With RPBE+D3, we obtain for TeSe5 (space group C2) (C2 order with 17% unlike pairs) (remark: doubtful: it includes the strain energy of another functional's geometry) an energy relative to the C2 order with 33% unlike pairs of 3.243 meV/atom.